Simulation summary

At the G0W0+BSE level, ilmenite-type LiNbO₃ (R3̄, #148) (under uniaxial strain of +2.25% in the [11̄00] direction, other dimensions fixed) shows an Eb^exc of the direct-exciton ground state of 0.990 eV, a lowest dipole-allowed exciton energy of 5.344 eV and a refractive index at 589 nm including excitonic effects of 2.102. Experiment gives unstrained LiNbO3 (R3c) a refractive index of 2.2 (average index).